Q: What does MVS give for Pt on the Zn site in ilmenite-type zinc metasilicate [R-3, #148] (12.5% Pt doping)?
A: The net spin magnetization integrated over the cell is 2.018 Bohr magnetons and the maximum local spin moment is 1.527 Bohr magnetons.

Q: What does GGA-PBEsol give for Cu on the Ge site in cristobalite-type germanium oxide [P41212, #92] (substituted fraction x = 1/8)?
A: The net spin magnetization integrated over the cell is 3 Bohr magnetons and the maximum local spin moment is 1.031 Bohr magnetons.

Task: estimate the HLE17 result for Cr substituting for Si (site 5 of 5) in 15R-SiC [R3m] (1 in 35).
Answer: net spin magnetization integrated over the cell 2.01 Bohr magnetons and maximum local spin moment 2.483 Bohr magnetons

Q: What does BEEF-vdW give for a neutral Cd vacancy (site 2 of 5) in Cd5S6Zn [Pm, #6] (simulation box of 24 atoms) (remark: doubtful: the moment doesn't fit the electron count, so bands are partly filled on this k-mesh)?
A: The net spin magnetization integrated over the cell is 1.484 Bohr magnetons and the maximum local spin moment is 0.249 Bohr magnetons.